Task: estimate the r2SCAN+rVV10 result for BaMg<sub>4</sub>Pt [Cmcm].
Answer: mean atomic volume 25.9 Å³/atom

Q: What does a learned potential, on a structure that the potential relaxed and DFT didn't give for CaSiS3 [Cmce]?
A: The V<sub>MLIP</sub> (MLIP-relaxed geometry, not DFT-relaxed) is 23.14 Å³/atom, the MLFF formation energy E<sub>form</sub> of the MLFF-optimised structure without DFT re-optimisation is -1.459 eV atom⁻¹ and the ML-potential decomposition energy (negative if stable, structure relaxed by the potential and not by DFT) is 30 meV/atom.

Task: estimate the r2SCAN result for CsSi<sub>4</sub>(SeH)<sub>3</sub>Se<sub>7</sub> [R3].
Answer: mean refractive index change per unit pressure 145.82 10⁻³ per GPa, largest stress-optical coefficient 96.86 per TPa, maximum M<sub>2</sub> (longitudinal acoustic mode) 379.89 10⁻¹⁵ s³/kg and largest Brillouin scattering figure of merit n⁷p²/ρv 1479.3 10⁻⁹ m² s/kg

Task: estimate the r2SCAN result for V8H3 [I-4m2].
Answer: enthalpy of formation -0.13 eV atom⁻¹